Computed values

Ti on In's site near the interface of amorphous HfO2 on amorphous In3GaZn2O8 (0.9 Å into the amorphous In3GaZn2O8 from interface 2, at a site bonded to 6 O) was studied in TASK (remark: one site in one model; shallow levels aren't counted), where its Fermi-level-independent charge state in the band gap of amorphous In3GaZn2O8 equals 1 e.